DFT-HSE06 run on BaPt2Cd2 [I4/mmm, #139], pressurized to 3 GPa finished: density of states within about 0.2 eV of the Fermi level = 0.325 states/eV per atom
HSEsol run on BaZn3Al4 [P4/mmm, #123] finished: density of states within about 0.2 eV of the Fermi level = 0.335 states/eV per atom